* W2Mo2S7Se [P3m1]: DFT (r2SCAN) (remark: doubtful: it includes the strain energy of another functional's geometry) heat of formation -0.89 eV atom⁻¹
* Ir20Cr3C6 [Fm-3m]: DFT (PBE) heat of formation 0.58 eV atom⁻¹
* Ag3Ca3As2P [P-62c]: DFT (PBEsol) heat of formation -0.80 eV atom⁻¹
* Al4Te3 [R-3m]: DFT (PBE) heat of formation -0.12 eV atom⁻¹
* WMoSe6 [Cmmm]: DFT (r2SCAN) (remark: doubtful: it includes the strain energy of another functional's geometry) heat of formation 0.12 eV atom⁻¹
* SnCdLu [F-43m]: rSCAN heat of formation -0.17 eV atom⁻¹
* IrNiGe [P4/nmm]: DFT (PBEsol) heat of formation -0.19 eV atom⁻¹
* LaV2BiO6 [R32]: DFT (PBEsol) heat of formation -2.42 eV atom⁻¹